| compound | case | functional | force opposing the fragment's departure at 13.3 fs [eV/Å] | force opposing the fragment's departure at 26.8 fs [eV/Å] | force opposing the fragment's departure at 40.3 fs [eV/Å] | force opposing the fragment's departure at 56.8 fs [eV/Å] | force opposing the fragment's departure at 74.8 fs [eV/Å] | force opposing the fragment's departure at 94.3 fs [eV/Å] |
|---|---|---|---|---|---|---|---|---|
| monoclinic HfO2(-111), bare before 0.8 nm⁻² of HBr was added | recoil ejection of HfBr from the surface, single trajectory, E_recoil = 22.89 eV, HfBr with its bridging ligands kicked collectively along the outward normal, 6 Hf–O + 2 Br–Hf bonds to the surface, Hf depth 2.03 Å below the top atom, cell area 1.31 nm², 0 K, leaving fragment = kicked atoms + ligands still attached − any lost | r2SCAN molecular dynamics | 6.27 | 6.30 | 5.61 | 4.90 | 6.22 | 0.64 |